First-principles data

Crystal	System	Theory	Remark	Result
α-cristobalite SiO2(101) with 4.9 single Si-OH groups per nm²	reaction O-WCl4* + H2O → O-WCl3(OH)* + HCl (co-reactant's ligand exchange; following O-H* + WCl5 → O-WCl4* + HCl; the grafted W is bonded to one O and one OH of the surface), 1.63 nm² supercell	r2SCAN+rVV10	not checked against measurements	reactant adsorption energy (negative if bound) -1.35 eV; reaction energy ΔE, separated reactants → separated products 0.21 eV; energy of the separated products relative to the separated reactants, at the best site found -0.19 eV; energy of the adsorbed products relative to the separated reactants, before desorption -0.24 eV; product desorption energy 0.45 eV
(Be, Ti)-codoped w-GaN with Be on 12.5% and Ti on 12.5% of cation sites	cell and ions relaxed to zero stress, single Ga36Be6Ti6N48 SQS cell	DFT (PBEsol)	not checked against measurements	static dielectric constant in the c-plane, strain-clamped 11.56; static k value along c at fixed strain 14.04
SiO2 on Si(111)	O atom (bonded to 1 H at 0.97 Å and 2 Si at 1.75 to 1.86 Å; bonded to the added H; 1.0 Å into the amorphous SiO2 from the interface) at interstitial H (charge +1; 1.2 Å into the amorphous SiO2 from the interface) in a stack	r2SCAN ΔSCF on HSE06 geometries	atoms' shifts narrowly missed their lab check; one small model of the interface; a lower structure may be missing	O 1s CLS vs. the same atom with the defect absent 3.42 eV
titanium in place of an copper atom in amorphous Cu50Ta50	average over sites	r2SCAN meta-GGA	not checked against measurements; a learned potential made the glass; some hops differ from the host atom's; only 2 sites gave a value; sites were chosen for an easy hop of the host's atom	impurity–vacancy binding energy with a neighboring V_Cu (positive values mean attraction) 0.45 eV